Simulation summary

GGA-PBEsol predicts that tantalum replacing zirconium (site 1 of 2) in Zr2GeSiO8 in I-4, #82 (1 out of 4) has a lattice parameter along the a axis of 4.806 Å, a lattice parameter c of 10.37 Å, an average nearest-neighbor distance at the 8-coordinate dopant site of 2.157 Å and a change in cell volume per atom of -1.204 %.

PBE+D3(BJ) predicts that a sheet of InTe in P6_3/mmc, #194 (2L) has a conduction band minimum below the vacuum level of 4.10 eV.

TPSS predicts that a GeSe2(010) slab in Fdd2, #43 (21.6 Å thick layer) (remark: doubtful: it includes the strain energy of another functional's geometry) has a surface energy of 0.16 J/m2.

GGA-PBE gives a LaSH(100) slab in P4/nmm, #129 (4.1 Å thick layer) a surface energy of 0.71 J/m2.

r²SCAN gives In2AlP2Sb in P-3m1 a DOS near E_F (about ±0.4 eV) of 0.329 states/eV per atom.

GFN1-xTB (tight binding) predicts that phosphorus replacing germanium in SiGe in Imm2, #44 (1-in-16 doping, with -1.2% equibiaxial strain parallel to (110)) has a calculated HOMO-LUMO gap of 0.000 eV.

GGA-PBEsol predicts that Zn4MgO5 in I-4, #82 has a lattice parameter along the a axis of 7.208 Å, a lattice parameter c of 4.559 Å, a ρ_calc of 5.129 g/cm^3, a mean distance to the closest neighbouring atom of 1.970 Å and a Mg–neighbour distance averaged over the 4 closest atoms of 1.967 Å.

optB86b-vdW gives PtIrO4 in Cmmm, #65 a net magnetic moment μ of 0.00 μ_B/atom.

GGA-PBEsol predicts that InAl3Ga2As6 in P3m1 has a ρ_calc of 4.587 g/cm^3, a mean distance to the closest neighbouring atom of 2.473 Å, a lattice parameter along the a axis of 4.048 Å, a Ga–neighbour distance averaged over the 4 closest atoms of 2.473 Å and an Al–neighbour distance averaged over the 4 closest atoms of 2.468 Å.

DFT-LDA predicts that bismuth replacing platinum in PtRhO4 in Cmmm, #65 (1 out of 4) has a DOS near E_F (about ±0.4 eV) of 0.613 states/eV per atom.

revPBE gives a (111) film of NiSi2 (about 12 Å thick, with Cu for the outermost Si) a DOS near E_F (about ±0.2 eV) of 0.317 states/eV per atom.

GGA-PBEsol predicts that a substitutional arsenic atom in Si (1 out of 54) has a lattice parameter along the a axis of 5.435 Å, an average nearest-neighbor distance at the 4-coordinate dopant site of 2.428 Å and a change in cell volume per atom of -0.023 %.